Computed values

We ran DLPNO-CCSD(T)/CBS//B3LYP-D4 plus ωB97M-V/SMD solvation on the H3O⁺-promoted hydrolysis of the Si–N bond of the Si3N4 model cluster Si(NHSiH3)2(OH)-NHSiH3 in water (3 further explicit waters, etchant at 1 mol/L, associative path) (remark: this method missed its lab check; the change with temperature is unreliable; ωB97M-V's Si-N barriers are far below those from measured etch rates) and found that its log10 of the Eyring rate constant per bond (s⁻¹) at 80 °C and 1 M etchant is 3.9 and its log10 of the Eyring rate constant per bond (s⁻¹) at 160 °C and 1 M etchant is 3.8.